Calculated properties

Within PBE0, a neutral vacancy on the oxygen sublattice (site 2 of 3) in CeOS (P3m1, #156) (supercell of 36 atoms) is found to have a computed energy gap between occupied and unoccupied states of 0.844 eV, a net spin magnetic moment per cell of 2 μ_B and a maximum local spin moment of 0.841 μ_B.
Within PBE, Sn2Pb3Se4Te (I4mm) is found to have a computed energy gap between occupied and unoccupied states of 0.055 eV.